First-principles data

## AsCa<sub>4</sub>OP in I4mm
r2SCAN results
mean LO phonon frequency ω<sub>LO</sub>: 35 meV

## tungsten molybdenum telluride W<sub>2</sub>MoTe<sub>6</sub> in P3m1
r²SCAN+rVV10 and r²SCAN results
mean LO phonon frequency ω<sub>LO</sub>: 28 meV

## SSeZr in P3m1
r²SCAN+rVV10 and r²SCAN results
mean LO phonon frequency ω<sub>LO</sub>: 31 meV

## SmOF (samarium oxide fluoride) in Pnma
r2SCAN results
mean LO phonon frequency ω<sub>LO</sub>: 55 meV

## barium tin oxide BaSn<sub>2</sub>O<sub>3</sub> in Cmcm
r2SCAN results
mean LO phonon frequency ω<sub>LO</sub>: 37 meV

## Ag<sub>5</sub>MgO<sub>6</sub>Sb in P-31c
r2SCAN results
mean LO phonon frequency ω<sub>LO</sub>: 41 meV

## bismuth magnesium oxide Bi<sub>2</sub>MgO<sub>4</sub> in C2/m
r2SCAN results
mean LO phonon frequency ω<sub>LO</sub>: 54 meV

## MgZnSnSe4 in I-4
r²SCAN+rVV10 and r²SCAN results
mean LO phonon frequency ω<sub>LO</sub>: 28 meV

## Rb2Ni3S4 in Fmmm
r2SCAN results
mean LO phonon frequency ω<sub>LO</sub>: 13 meV

## barium silver sulfide BaAg<sub>2</sub>S<sub>2</sub> in P-3m1
r2SCAN results
mean LO phonon frequency ω<sub>LO</sub>: 27 meV

## yttrium palladium bromide Y<sub>6</sub>PdBr<sub>10</sub> in P-1
r²SCAN+rVV10 and r²SCAN results
mean LO phonon frequency ω<sub>LO</sub>: 22 meV

## Ba<sub>2</sub>Cu<sub>2</sub>STe<sub>2</sub> in C2/m
r²SCAN+rVV10 and r²SCAN results
mean LO phonon frequency ω<sub>LO</sub>: 19 meV

## gold iridium sulfide AuIrS<sub>2</sub> in R-3m
r2SCAN results
mean LO phonon frequency ω<sub>LO</sub>: 14 meV

## silver indium tin selenide AgInSnSe<sub>4</sub> in I-4
r²SCAN+rVV10 and r²SCAN results
mean LO phonon frequency ω<sub>LO</sub>: 21 meV

## wurtzite-derived magnesium germanium nitride
r2SCAN results
mean LO phonon frequency ω<sub>LO</sub>: 94 meV

## ordered ZnTe<sub>0.5</sub>S<sub>0.5</sub> in P-4m2
r2SCAN results
mean LO phonon frequency ω<sub>LO</sub>: 34 meV